{"formula": "Au5YLa4", "sg": "P4/mmm", "xc": "HSE06", "remark": "doubtful: it includes the strain energy of another functional's geometry", "formation energy [eV/atom]": -0.81}